First-principles data

Calculations on Sn2Ge2Si3 [R3m] (+0.8% biaxial strain in the (0001) plane) with SevenNet-l3i5 (machine-learned potential) yield an E_strained − E_unstrained of 1.153 meV/atom and a half-trace of the in-plane stress tensor (compression negative) of 0.910 GPa.